Task: estimate the PBEsol result for a v_Pt⁰ center in CoCuPt₂ in Pmmm (calculated in a cell of 32 atoms).
Answer: density of states within about 0.4 eV of the Fermi energy 0.998 states/eV per atom, spin polarization near the Fermi level -49.42 %, total magnetization of the cell 21.13 μ_B and max. atomic spin moment ms 2.023 μ_B

Task: estimate the PBEsol result for a CGe₃Si₂(1 0 0) slab in Imm2 (5.4 Å thick).
Answer: mean nearest-neighbour (NN) spacing 2.139 Å, height difference between the highest and lowest nuclei in the film 4.771 Å and separation of the closest pair of atoms 1.459 Å

Q: What does r2SCAN+SOC give for a Sb_Si center (next to 4 Si and 4 Ti) in Si₈Ti₃Zr in Amm2 (1 out of 24) (remark: doubtful: it includes the strain energy of another functional's geometry)?
A: The substitution energy is 1.4 eV.

Measurements on TiSi2 (Fddd) find a work function of 3.95 eV.
Task: estimate the PBEsol result for the (100) surface of C54 TiSi2 in Fddd (4.8 Å film).
Answer: work function Φ 4.0 eV

Q: What does PBEsol give for the (001) surface of Hf2ZrC3 in Immm (4.9 Å film)?
A: The mean nearest-neighbour (NN) spacing is 2.262 Å, the height difference between the highest and lowest nuclei in the film is 3.193 Å and the separation of the closest pair of atoms is 2.236 Å.

Task: estimate the PBEsol result for Sn substituting for In in InGaAl2O6 in Cm (1 in 4).
Answer: unit-cell parameter a 12.37 Å, cell length b 3.074 Å, unit-cell parameter c 5.911 Å, ⟨dNN⟩ (dopant site, 6-fold coordination) 2.101 Å and relative change in mean atomic volume 0.935 %

Task: estimate the LDA result for a Ta_Nb⁰ center in N₃NbTa₂ in P6̄ (calculated in a cell of 36 atoms).
Answer: density of states within about 0.4 eV of the Fermi energy 0.114 states/eV per atom

Task: estimate the r2SCAN+SOC result for a neutral In vacancy (site 2 of 2) in In2GaSb3 in P3m1 (24-atom cell).
Answer: density of states within about 0.4 eV of the Fermi energy 0.320 states/eV per atom

Q: What does LDA give for a γ-titanium monoaluminide(1 0 1) slab (11.5 Å thick) (remark: doubtful: it includes the strain energy of another functional's geometry)?
A: The specific surface energy is 2.0 J/m^2.

In experiments on WN (phase not stated), the work function is 5 eV.
Q: What does r2SCAN give for the (10-10) surface of WN in P63mc (5.0 Å film)?
A: The work function Φ is 4.9 eV.

Experiment gives GaTe (C2/m) an ionisation energy of 4.95 eV.
Task: estimate the HSE06@PBE result for a sheet of ε-GaTe in P-6m2 (3 layers).
Answer: E_vac − E_VBM 4.9 eV

Task: estimate the r2SCAN result for the (001) surface of α-Sr2CrO4 in I4/mmm (18.8 Å film).
Answer: specific surface energy 0.7 J/m^2